Calculated properties

According to HSE06@PBE, Hg2Pb2S3Se (P3m1) (on the lattice of Pb2Cd2S3Se) (remark: doubtful: the step to a band edge, which was taken from another method's bands, may not hold here) has a theoretical smallest direct gap of 1.060 eV.
According to PBEsol+U, Zn5PbS6 (P3m1) has a theoretical smallest direct gap of 1.034 eV.
At the HSE06 level, La2ScTaO7 (Cmmm) (on the lattice of La2LuTaO7) shows a theoretical smallest direct gap of 4.241 eV.
At the PBEsol level, AlGaAg2S4 (I-4) (+0.8% biaxial strain in the (001) plane) shows a theoretical smallest direct gap of 1.367 eV.
According to rSCAN, TiHfPb2O6 (Amm2) has a theoretical smallest direct gap of 2.628 eV.
At the r2SCAN level, a sheet of SnAsSe3 (+4.8% uniaxial strain in its plane, at right angles to a shortest lattice vector) shows a theoretical smallest direct gap of 0.911 eV.
At the r2SCAN+SOC level, SnSi7C8 (P3m1) (+2.4% biaxial strain in the (0001) plane, other dimensions held) shows a theoretical smallest direct gap of 3.003 eV.
According to PBE, Sn2RbKI6 (P4/mmm) has a theoretical smallest direct gap of 0.425 eV.